DFT results

rock-salt TiN (space group Fm-3m), +3% biaxial strain in the (001) plane
functional: GFN1-xTB (tight binding)
energy relative to the unstrained cell: 19.85 meV/atom
mean in-plane stress, positive in tension: 9.861 GPa

PbMoS2Se2 (space group Cm)
functional: DFT-LDA
density of states within about 0.2 eV of the Fermi level: 0.446 states/eV per atom

Sb2TaNbS8, sheet
functional: HSE
remark: doubtful: the step to a band edge, which was taken from another method's bands, may not hold here
calculated band gap: 0.00 eV

cubic Ag2O (space group Pn-3m), +0.8% isotropic strain within the (110) plane
functional: GGA-PBEsol
lowest optical phonon at the zone centre (negative if imaginary): 42.32 cm⁻¹

In2TeS (space group Fmmm), -2% isotropic strain within the (100) plane
functional: r²SCAN
lattice constant a: 7.046 Å
lattice constant b: 11.52 Å
lattice constant c: 11.54 Å
density: 5.525 g/cm³
mean distance to the nearest neighbour: 2.824 Å
shortest distance from S to its first shell of neighbours: 2.505 Å

B2 MnNi
functional: GGA-PBE
net moment: 2.18 μB per atom

BiSb3Se2Te4, 2D form
functional: DFT-LDA
ionization potential: 5.38 eV

AlInNSb (space group P3m1)
functional: r²SCAN
energy of formation: -0.10 eV per atom

CO2 (space group I-42d)
functional: r2SCANh
calculated smallest direct gap: 9.929 eV

Cu4OS (space group P-43m)
functional: revPBE
calculated smallest direct gap: 1.171 eV

TiZrC2 (space group P4/mmm)
functional: DFT-LDA
energy of formation: -0.84 eV per atom

VTaSe4 (space group P-6m2), +1.6% biaxial strain in the (0001) plane
functional: PBE+D3(BJ)
strain normal to the (0001) plane: -0.760 %